Calculated properties

* interstitial S in the subsurface of Al/Ru-terminated RuAl(110), S areal density 1.3 nm⁻², energetically preferred site in the top 2.15 Å of the solid: rev-vdW-DF2 (remark: metastable, as a structure with a displaced host atom lies over 1 eV lower) lowest of three vibrational eigenfrequencies with only the S atom free to move 401 1/cm, S local vibrational mode (LVM) frequency, middle of three, host frozen 423 1/cm, S vibrational frequency (highest of three modes, frozen lattice) 466 1/cm
* atomic S on the Al-terminated Al3Ta(110) surface, 1.4 S atoms/nm², most stable site: rev-vdW-DF2 lowest of three vibrational eigenfrequencies with only the S atom free to move 149 1/cm, S local vibrational mode (LVM) frequency, middle of three, host frozen 269 1/cm, S vibrational frequency (highest of three modes, frozen lattice) 318 1/cm
* atomic S on the Si-terminated tetragonal WSi2(112) surface, S areal density 1.2 nm⁻², minimum-energy site: rev-vdW-DF2 lowest of three vibrational eigenfrequencies with only the S atom free to move 205 1/cm, S local vibrational mode (LVM) frequency, middle of three, host frozen 271 1/cm, S vibrational frequency (highest of three modes, frozen lattice) 322 1/cm